SiC (space group #216), Lomer dislocation, Burgers vector 1/2⟨110⟩, line along ⟨110⟩, glide plane (001), core structure: 5/7 ring, dipole array with cores 15 Å apart by r²SCAN (remark: not checked against measurements; the crystal between the cell's cores is strongly sheared) -> most acute bond angle at the silicon core 97 degrees, widest bond angle at the silicon core 129 degrees, min. ΔV_Voronoi/V_bulk, Si core -11.1 %, maximum change in atomic Voronoi volume relative to bulk at the Si core 32.7 %
ZnTe (space group #216), undissociated 60° dislocation, slip vector 1/2⟨110⟩ on (111), dislocation line ∥ ⟨110⟩, minimum-energy core of those found, 20 Å between the two cores of the dipole by r²SCAN (remark: not checked against measurements) -> most acute bond angle at the zinc core 89 degrees, widest bond angle at the zinc core 145 degrees, min. ΔV_Voronoi/V_bulk, Zn core -6.6 %, maximum change in atomic Voronoi volume relative to bulk at the Zn core 28.4 %
BN (space group #216), 30-degree Shockley partial, slip vector 1/6⟨112⟩ on (111), dislocation line ∥ ⟨110⟩, minimum-energy core of those found, 12 Å between the two cores of the dipole by r²SCAN (remark: not checked against measurements; the cell has little or no gap, so it may not be converged) -> most acute bond angle at the boron core 94 degrees, widest bond angle at the boron core 125 degrees
BAs (space group #216), 90-degree Shockley partial, Burgers vector 1/6⟨112⟩, line along ⟨110⟩, glide plane (111), core structure: glide set, with the double-period reconstruction, dipole array with cores 17 Å apart by r²SCAN (remark: not checked against measurements) -> most acute bond angle at the boron core 91 degrees, widest bond angle at the boron core 134 degrees, min. ΔV_Voronoi/V_bulk, B core -7.6 %, maximum change in atomic Voronoi volume relative to bulk at the B core 8.6 %
Ge (space group #227), Frank partial bounding an extrinsic stacking fault, Burgers vector 1/3⟨111⟩, line along ⟨110⟩, fault plane (111), core structure: 5/7 ring, with every atom fourfold, dipole array with cores 20 Å apart by r²SCAN (remark: not checked against measurements; the cell has little or no gap, so it may not be converged) -> min. core bond angle 87 degrees, maximum bond angle at the dislocation core 132 degrees
Si (space group #227), 90-degree Shockley partial, Burgers vector 1/6⟨112⟩, line along ⟨110⟩, glide plane (111), core structure: glide set, with the double-period reconstruction, dipole array with cores 19 Å apart by r²SCAN (remark: not checked against measurements) -> min. core bond angle 94 degrees, maximum bond angle at the dislocation core 134 degrees, lowest Voronoi volume change per atom with respect to the bulk, dislocation core -5.9 %, upper limit of the per-atom Voronoi volume change with respect to the perfect crystal, core region 6.6 %